Calculated properties

BaNb$_2$O$_6$ [C2/m] by optB88-vdW => formation enthalpy -3.15 eV per atom
Ru$_2$AlSi [Fm$\bar{3}$m] by rev-vdW-DF2 => formation enthalpy -0.62 eV per atom